rev-vdW-DF2//r²SCAN+rVV10 predicts that the etch step (*Si)(*SiH)2SiH + CF3(g) → (*Si)(*SiH)2Si• + CHF3(g) (CF3• taking H) on (110) surface of silicon with every outermost atom terminated by a single hydrogen atom (in-plane cell area of 1.25 nm²) (remark: r2SCAN+rVV10 missed its lab check on barriers; semilocal DFT tends to lower or remove radicals' barriers) has an energy barrier from the adsorbed reactants to the transition state of -0.02 eV, a transition-state energy relative to the separated reactants of -0.19 eV, a reverse barrier from the adsorbed products of 1.19 eV and an overall reaction barrier, taken as the greatest climb from any state to a later one on the energy profile including desorption of 0.16 eV.

RPBE//r²SCAN+rVV10 gives the reaction O-H* + SiMe3(OMe) + H2O → O-SiMe3* + MeOH + H2O (first ligand exchange) on α-cristobalite SiO2(101) with single silanols (one OH per surface Si) at 4.9 per nm² (surface supercell of 1.63 nm²) (remark: r2SCAN+rVV10 missed its lab check on barriers) an activation barrier from the adsorbed state of 1.71 eV, a transition-state energy relative to the separated reactants of 1.35 eV and a reverse barrier from the adsorbed products of 1.68 eV.

rev-vdW-DF2//r²SCAN+rVV10 predicts that the etch step (*C)3SiH + NF2(g) → (*C)3Si• + NHF2(g) (NF2• taking H) on SiC (4H polytype, (0001) surface, each top Si singly H-terminated) (in-plane cell area of 0.98 nm²) (remark: r2SCAN+rVV10 missed its lab check on barriers; on the hexagonally stacked one of this polytype's two terraces; semilocal DFT tends to lower or remove radicals' barriers) has an energy barrier from the adsorbed reactants to the transition state of 0.56 eV, a transition-state energy relative to the separated reactants of 0.46 eV, a reverse barrier from the adsorbed products of 0.11 eV and an overall reaction barrier, taken as the greatest climb from any state to a later one on the energy profile including desorption of 0.69 eV.

ωB97M-V//r²SCAN+rVV10 gives the reaction C2H3O2* + H2 → AcOH + H* at a full inhibitor layer of acetic acid (bound by AcOH + NH2* → C2H3O2* + NH3; 4.3 per nm²) on a-Si3N4 with 4.3 NH2/nm² and 4.3 NH/nm² (supercell area of 1.16 nm²) (remark: r2SCAN+rVV10 missed its lab check on layers' densities and losses; its edge-sharing tetrahedra may be unusually reactive; one patch of a glass that a learned potential made; the slab has a lower form) an E_a from the adsorbed state of 2.23 eV, a transition-state energy relative to the separated reactants of 2.11 eV, an energy of the adsorbed products relative to the separated reactants of 0.39 eV, a ΔE, separated reactants → separated products of 1.13 eV and a desorption energy of the gaseous by-product of 0.74 eV.

optB88-vdW//r²SCAN+rVV10 predicts that the reaction O-H* + Ru(EtCp)2 → O-Ru(EtCp)* + EtCpH (Ru(EtCp)2 = bis(ethylcyclopentadienyl)ruthenium) at a full inhibitor layer of acetylacetone (enol) (bound by Hacac + OH* → C5H7O2* + H2O; 3.3 per nm²), less one molecule per cell, on amorphous HfO2 with 6.7 OH per nm² (1.19 nm² cell) (remark: not checked against measurements; a higher saddle may lie on the way; crowded by its periodic images; from a constrained structure, not a true saddle; one patch of a glass that a learned potential made) has an E_a from the adsorbed state of 3.09 eV.

ωB97M-V//r²SCAN+rVV10 predicts that the reaction Si2H6(g) → Si2H5* + H* (dissociative adsorption) at the two atoms of one dimer (bare Ge and bare Ge) on Si(001)-(2×1) with all other surface sites capped by H (surface supercell of 2.36 nm²) (remark: r2SCAN+rVV10 missed its lab check on barriers) has an activation barrier from the adsorbed state of 0.60 eV, a transition-state energy relative to the separated reactants of 0.06 eV, a ΔE‡_rev of 2.08 eV and an energetic span δE, max(E_j − E_i) with state j after state i of 0.60 eV.

optB88-vdW//r²SCAN+rVV10 gives the reaction Mo(NMe2)4 → C8H23MoN4* + H* (by C-H scission; Mo(NMe2)4 = tetrakis(dimethylamido)molybdenum) on Ru(0001) (clean surface) (supercell area of 1.01 nm²) (remark: r2SCAN+rVV10 missed its lab check on barriers; crowded by its periodic images) an E_a from the adsorbed state of 0.38 eV and a transition-state energy relative to the separated reactants of -3.26 eV.

rev-vdW-DF2//r²SCAN+rVV10 predicts that the reaction O-H* + HfCp2Me2 → O-Hf(C5H5)2Me* + CH4 (HfCp2Me2 = bis(cyclopentadienyl)dimethylhafnium) on amorphous Al2O3 with 7.2 OH per nm² (1.11 nm² cell) (remark: r2SCAN+rVV10 missed its lab check on barriers; includes a surface proton's move; one patch of a glass that a learned potential made; the slab has a lower form) has an E_a from the adsorbed state of 0.22 eV.

r²SCAN on r²SCAN+rVV10 geometries gives the reaction Si-C + NH3 → Si-NH2 + H-C of one molecule with one Si-C bond in amorphous SiOC (9 at.% C, no H, modeled as Si42C10O64) (at one 1.96 Å bond picked for a low product, with the attacked Si bonded to 3 O and 1 C, and the leaving C to 4 Si at angles of 105°, 106° and 127° to the bond) (remark: barely checked against measurements; the glass is a bond-switching model; other bonds change too; probably about 0.2 eV too low, to judge by coupled cluster on molecules; the highest of 3 saddles; includes the molecule's move from another atom, where it may react more easily; a higher saddle may lie on the way) an activation barrier ΔE‡ referenced to the molecule's most stable precursor state at the bond of 2.16 eV.

rev-vdW-DF2//r²SCAN+rVV10 gives the etch step (*Ge)GeCl3 + H(g) → *Ge• + GeHCl3(g) (H• breaking the last Ge-Ge back bond; once the site has reacted with 2 Cl2) on Ge(100) 2×1 with both atoms of every dimer bearing one Cl (cell area 1.28 nm²) (remark: r2SCAN+rVV10 missed its lab check on barriers; includes the strain of a crowded layer; semilocal DFT tends to lower or remove radicals' barriers) an intrinsic activation energy (relative to the adsorbed reactant) of 0.16 eV, a transition-state energy relative to the separated reactants of 0.10 eV, a reverse barrier from the adsorbed products of 3.27 eV and an effective barrier including desorption, defined as the largest rise from any state to a later state of 0.31 eV.

r²SCAN+rVV10 predicts that the reaction Ru(tmm)(CO)3 → Ru(tmm)(CO)2* + CO* (Ru(tmm)(CO)3 = tricarbonyl(trimethylenemethane)ruthenium) at a full inhibitor layer of ethanethiol (bound by EtSH → C2H5S* + ½ H2; 5.0 per nm²) on pristine TiN(100) (supercell area of 1.78 nm²) (remark: not checked against measurements; a higher saddle may lie on the way; from a constrained structure, not a true saddle; its electronic state is in doubt) has an E_a from the adsorbed state of 1.86 eV.

r²SCAN+rVV10 gives the reaction O-H* + Hf(NEtMe)4 → O-Hf(NEtMe)3* + HNEtMe (first ligand exchange) on hydroxylated monoclinic ZrO2(-111), with 4.5 bridging OH per nm² (1.33 nm² cell) (remark: this method missed its lab check on barriers; crowded by its periodic images) an activation barrier from the adsorbed state of 0.26 eV, a transition-state energy relative to the separated reactants of -1.95 eV and a reverse barrier from the adsorbed products of 0.97 eV.

HSE06-D3(BJ)//r²SCAN+rVV10 predicts that the reaction O-H* + Ru(acac)2(CO)2 → O-Ru(acac)(CO)2* + Hacac (Ru(acac)2(CO)2 = bis(acetylacetonato)dicarbonylruthenium) on Cu2O(100) with 5.6 bridging OH per nm² (a model of copper's native oxide) (1.43 nm² cell) (remark: r2SCAN+rVV10 missed its lab check on barriers; a higher saddle may lie on the way; an unconfirmed saddle) has an E_a from the adsorbed state of 1.08 eV and a transition-state energy relative to the separated reactants of -0.12 eV.

optB88-vdW//r²SCAN+rVV10 gives the reaction [C2H3O2]* + Hf(NO3)4 → NO3* + [C2H3O2]Hf(NO3)3* at a full inhibitor layer of acetic acid (bound by AcOH → C2H3O2* + ½ H2; 7.4 per nm²) on W(110) (clean surface) (supercell area of 1.48 nm²) (remark: not checked against measurements; from a constrained structure, not a true saddle; the adsorbed precursor is ionized, so this holds only at about one per cell) an E_a from the adsorbed state of 4.55 eV.